{"formula": "InAs", "sg": "P63/mmc", "xc": "DFT-PBEsol", "longitudinal wave velocity of the polycrystalline aggregate [km s⁻¹]": 3.861, "transverse elastic wave velocity in the polycrystal [km s⁻¹]": 1.887, "ΘD (elastic) [K]": 222.1, "experiment": "InAs (F-43m): longitudinal speed of sound 4.35 km/s, transverse speed of sound 2.35 km/s, Debye temperature 249 K (bulk value)"}
{"formula": "Al5Ta", "sg": "P6322", "xc": "DFT-r2SCAN", "remark": "doubtful", "electronic density of states near the Fermi level (within about 0.4 eV) [states/eV per atom]": 0.438}
{"formula": "WS3", "sg": "P4/nmm", "xc": "rev-vdW-DF2", "volume per atom [Å³ per atom]": 29.2}
{"formula": "C", "sg": "Fd-3m", "case": "+1% biaxial strain in the (110) plane", "xc": "PET-OMat-S+D3(BJ) (machine-learned potential)", "minimum optical phonon frequency ω_min at the Γ point (imaginary modes negative) [cm^-1]": 1226}
{"formula": "W2TaSi6", "sg": "Fmmm", "xc": "SevenNet-0 (machine-learned potential)", "minimum optical phonon frequency ω_min at the Γ point (imaginary modes negative) [cm^-1]": 77.60}
{"formula": "B20 MnSi", "sg": "P213", "case": "-0.5% biaxial strain in the (001) plane", "xc": "DFT-PBE", "ρ [g/cc]": 5.980, "mean nearest-neighbour (NN) spacing [Å]": 2.283, "shortest Mn nearest-neighbour distance [Å]": 2.283, "maximum distance from Mn to its first-shell neighbors [Å]": 2.780, "ε⊥ (normal to the (001) plane) [%]": 0.298, "experiment": "unstrained MnSi (cubic, P213): density 5.9 g/cm³"}
{"formula": "wurtzite MgO", "sg": "P63mc", "case": "+3% biaxial strain parallel to (11-20), zero out-of-plane strain", "xc": "vdW-DF", "minimum optical phonon frequency ω_min at the Γ point (imaginary modes negative) [cm^-1]": 190.2}
{"formula": "alpha-Ti", "xc": "CHGNet 0.3.0 (machine-learned potential)", "elastic stiffness coefficient c44 [GPa]": 8.19, "ν_VRH": 0.446, "longitudinal wave velocity of the polycrystalline aggregate [km s⁻¹]": 4.540, "transverse elastic wave velocity in the polycrystal [km s⁻¹]": 1.417, "ΘD (elastic) [K]": 185.3, "experiment": "C44 46.7 GPa (hcp), Poisson's ratio 0.31 (polycrystal, 298 K), longitudinal speed of sound 5.99 km/s (298 K), transverse speed of sound 3125 m/s, or 3.125 km/s (298 K), Debye temperature 420 K (low-temperature value)"}
{"formula": "MoSiC2", "sg": "R3m", "xc": "optB88-vdW", "ΔEf [eV/atom]": 0.22}
{"formula": "InGaSeTe", "sg": "Ima2", "case": "-0.75% biaxial strain in the (001) plane", "xc": "DFT-r2SCAN", "E_strain [meV/atom]": 0.659, "⟨σ∥⟩ (tension positive) [GPa]": -0.443}
{"formula": "HfZrSnSe6", "sg": "P3m1", "xc": "PBE+D3(BJ)", "ΔEf [eV/atom]": -1.01}
{"formula": "SnGaMo3Zr3", "sg": "R3", "xc": "DFT-PBEsol", "calculated bandgap [eV]": 0.00}
{"formula": "MgH4As2O8", "sg": "P-1", "xc": "SevenNet-0 (machine-learned potential)", "minimum optical phonon frequency ω_min at the Γ point (imaginary modes negative) [cm^-1]": -432.4}
{"formula": "BiSbSTe2", "sg": "R3m", "case": "ε_biax = +1% in the (0001) plane", "xc": "DFT (LDA)", "remark": "doubtful: the gap is so narrow that the bands may be inverted", "average electron effective mass [m₀]": 0.10}
{"formula": "tetragonal CsAuCl3 perovskite", "sg": "I4/mmm", "case": "+2.4% uniaxial strain along [001]", "xc": "DFT-PBEsol", "mean ε_trans [%]": -0.215}
{"formula": "Ni3PtGeSi3", "sg": "Pm", "case": "ε_biax = -1.2% in the (010) plane", "xc": "PET-OMat-S (machine-learned potential)", "volume per atom [Å³ per atom]": 13.3}